Compound  Case  Theory  Remark  Mean bond length of In (inside a domain) [Å]  Mean bond length of In (at the wall) [Å]  Mean bond length of In (at the moving wall's transition state) [Å]
the 180° domain wall on (11-20) in wurtzite InN  the armchair inversion boundary, at +2% biaxial strain across the polar axis  r²SCAN+rVV10  one structure has almost no gap  2.176  2.174  2.191